First-principles data

| Compound | Symmetry | System | Functional | Remark | Isotropic ⁸⁹Y hyperfine coupling a [MHz] | Axial ⁸⁹Y hyperfine coupling b (A∥ = a + 2b) [MHz] |
|---|---|---|---|---|---|---|
| monoclinic HfO₂ | - | C(O)-Y(Hf) complex, charge +2, spin 1/2, on the O site with 3 Hf at a mean 2.08 Å, about C1 symmetry, nucleus: Y with 6 O at 2.14 to 2.29 Å and 1 C at 2.66 Å, part of the defect, 2.66 Å from the atom with the most spin | PBEsol on HSE06 geometries | the isotropic part lacks core polarization | 1.32 | -0.25 |
| alpha-Al2O3 | R-3c | F on O's site next to Y on Al's site, charge 0, spin 1/2, about C1 symmetry, nucleus: Y with 6 O at 2.08 to 2.97 Å and 1 F at 2.12 Å, part of the defect and with the most spin | PBEsol on HSE06 geometries | hardly checked against measurements for such a metal; this charge is never the stable one; the orbital term is left out, and may be large; the isotropic part lacks core polarization | -53.0 | -6.59 |
| bixbyite Y₂O₃ | - | Si(Y), charge 0, spin 1/2, on the Y site with 6 O at a mean 2.28 Å, about C1 symmetry, nucleus: Y with 6 O at 2.20 to 2.65 Å, with the most spin | DD-PBE0 on HSE06 geometries | hardly checked against measurements for such a metal; this charge is never the stable one; the orbital term is left out, and may be large; the isotropic part lacks core polarization | -80.2 | -4.33 |
| monoclinic ZrO₂ | - | Cl(O)-Y(Zr) complex, charge -1, spin 1/2, on the O site with 3 Zr at a mean 2.09 Å, about C1 symmetry, nucleus: Y with 6 O at 2.16 to 2.35 Å and 1 Cl at 2.67 Å, part of the defect, 3.65 Å from the atom with the most spin | DD-PBE0 on HSE06 geometries | hardly checked against measurements for such a metal; the isotropic part lacks core polarization | 0.33 | 0.06 |
| A-La₂O₃ | - | Y(La)-Va(O) complex, charge +1, spin 1/2, on the O site with 6 La at a mean 2.73 Å, about Cs symmetry, nucleus: Y with 6 O at 2.19 to 2.61 Å, part of the defect, 3.97 Å from the atom with the most spin | DD-PBE0 on HSE06 geometries | the isotropic part lacks core polarization | -17.2 | -2.56 |